We ran WC on BaLi2O2 in I41/amd and found that its Debye temperature derived from elastic moduli is 371.2 K.